Formula; Space group; Case; Method; Remark; Result
w-BN with a 180° domain wall on (10-10); -; zigzag-type domain wall, IDB* configuration, strained biaxially by +4% transverse to the polar axis; r2SCAN+rVV10; "not checked against measurements; small changes of the gap are unreliable"; "calculated band gap (of a single domain, on the supercell's k-mesh) 6.05 eV; calculated band gap (with the walls, on the supercell's k-mesh) 5.93 eV; E_VBM − E_VBM(single domain) 0.01 eV; ΔE_CBM (vs. single domain) -0.10 eV"
gas-phase reaction Ta(CH3O)5 → Ta(CH3O)4 + CH3O; -; -; optB88-vdW//PBE0-D3(BJ); not checked against measurements; enthalpy change for the reaction at 298 K 417.0 kJ mol⁻¹
4H-silicon carbide; P6_3mc; (V_Si + V_C) complex, C_h–Si_k site pair, total magnetization 0 μ_B (q = -2) and 1 μ_B (q = -3); HISS + one-dimensional multiphonon theory with HSE06 coupling; such values missed their lab check badly, and real capture can be far faster; direct non-radiative multiphonon capture cross-section for electrons at room temperature, defect initially in charge state -2 1.8e-18 cm²
titanium trialuminide; I4/mmm; Ta_Al, lowest-energy inequivalent site; PBEsol on r2SCAN geometries; not checked against measurements; dissolution energy of Ta with elemental bulk Ta and Al as reference states 0.72 eV
isolated neutral Tc–Ir atom pair; -; lowest electronic state found, classical scattering, repulsive part of the potential, vs. center-of-mass energy; scalar-relativistic ωB97M-V; not checked against measurements; "momentum-transfer cross section at 100 eV 4.81 Å²; momentum-transfer cross section at 300 eV 3.30 Å²; momentum-transfer cross section at 1000 eV 1.98 Å²; momentum-transfer cross section at 3000 eV 1.12 Å²"
ZnO (P63mc) with Sb on 2.08% of the Zn sites (8.8×10²⁰ cm⁻³); -; periodic array of neutral dopants, at the undoped r2SCAN lattice, site symmetry 3m, no spin-orbit coupling; TASK on r2SCAN geometries; "not checked against measurements; another form is close in energy, and other methods may prefer it"; EF − EC (undoped host with the same number of electrons in jellium) 0.987 eV
amorphous indium gallium zinc oxide with an atomic ratio of In:Ga:Zn = 1:3:6; -; O atom (bonded to 1 Ga and 2 Zn at 1.83 to 1.95 Å), undefected host, quenched structure no. 2; r²SCAN; "such values missed their lab check; a learned potential made the glass; the sign means little, as η is near 1"; "NQCC C_Q for ¹⁷O 4.00 MHz; electric field gradient asymmetry parameter 1"
clean (111) surface of copper; -; "reaction C2H5O* → C2H4O + H* at a full inhibitor layer of ethanol (bound by EtOH → C2H5O* + ½ H2; 4.7 per nm²), 1.48 nm² supercell"; transition-state theory on rev-vdW-DF2//r2SCAN+rVV10; r2SCAN+rVV10 missed its lab check on layers' densities and losses; "log10 of the net turnover frequency in s⁻¹ at 150 °C, neglecting competing reactions 3.7; log10 of the net turnover frequency in s⁻¹ at 250 °C, neglecting competing reactions 5.6; log10 of the net turnover frequency in s⁻¹ at 350 °C, neglecting competing reactions 6.9; log10 of the net turnover frequency in s⁻¹ at 450 °C, neglecting competing reactions 7.9"
the aqueous equilibrium C2H2O4 ⇌ C2HO4⁻ + H⁺; -; ligand, in any protonation state: oxalate; ωB97M-V/SMD//B3LYP-D4 with no outer waters and a literature proton hydration energy; "this method missed its lab check; the method's mean absolute error on like measurements is 3.0 log units"; "acid ionization constant (pK_a) at 25 °C -2.0; standard molar Gibbs energy of reaction at 25 °C -11.4 kJ mol⁻¹"
zinc-blende boron arsenide; -; Li_i, q = +1, without phonon-carrier scattering; PBEsol (partly with r2SCAN force constants) + T-matrix and Boltzmann transport; the same calculation in r2SCAN missed its lab check on dopants that give free carriers; "phonon thermal conductivity at room temperature and a defect density of 1 × 10¹⁷ cm⁻³ 1250 W m⁻¹ K⁻¹; kL (300 K, defect conc. 1e18 cm⁻³) 1180 W m⁻¹ K⁻¹; lattice thermal conductivity at room temperature for a defect concentration of 1 × 10¹⁹ cm⁻³ 813 W m⁻¹ K⁻¹; lattice thermal conductivity at room temperature for a defect concentration of 1 × 10²⁰ cm⁻³ 307 W m⁻¹ K⁻¹; lattice thermal conductivity κL (300 K, 1e21 defects/cm³) 116 W m⁻¹ K⁻¹"
zinc-blende Si0.5Ge0.5; -; vanadium interstitial, ordered phase of the alloy, minimum-energy defect configuration at each q; HSE; "the spin is unsure; a charge isn't stable at this strain; not checked against measurements"; "thermodynamic transition level +1/0 above the valence band edge for -2% biaxial strain on (001), in the most stable defect orientation 0.870 eV; thermodynamic transition level +1/0 above the valence band edge for +2% biaxial strain on (001), in the most stable defect orientation 0.962 eV; (+1/0) charge transition level above the VBM at +1% strain under uniaxial stress along [110], most favorable defect orientation 1.025 eV"
Ni segregated at the Σ9 (221)[1-10] symmetric tilt grain boundary in fcc Ag; -; 1 solute atom per 0.76 nm²; r²SCAN; not checked against measurements; E(solute at its as-cleaved free-surface site) − E(solute on a substitutional site in bulk Ag) 0.32 eV